DFT results

At the DFT-r2SCAN level, AlRu2Y2 (Immm) shows an EFG V_zz (Al) of 4.09 ×10²¹ V/m², a quadrupole asymmetry parameter for aluminum of 0.53, an absolute value of eQV_zz/h at the aluminum nucleus of 14.5 MHz and a highest zero-field quadrupole resonance frequency of the Al nuclei of 4.15 MHz.